DFT results

NH₃-facilitated water attack on cluster-modeled SiO₂ (Si(OSiH₃)₃-OH) with Si-O bond rupture in an aqueous medium, plus 3 explicit H2O, etchant conc. 1 M, proceeding associatively; ωB97M-V/SMD//B3LYP-D4 (remark: this method missed its lab check; a structure keeps a stray imaginary mode); electronic energy of the third intermediate relative to the separated reactants (adduct): -19.4 kJ/mol
clean m-ZrO₂(1̄11), O atom (bonded to C and Si, and to Zr of the surface) of intact adsorbed SiMe3(OMe), adsorbed at an areal density of 0.75/nm²; PBEsol ΔSCF on r²SCAN+rVV10 geometries (remark: its lab check passed, but had no case like this; at best metastable, as a reacted form is lower); core-level O 1s binding energy (from the vacuum level of the adsorbate-free surface, calibrated to one measured line): 538.15 eV; core-level O 1s binding-energy shift (relative to the substrate's own line): 2.81 eV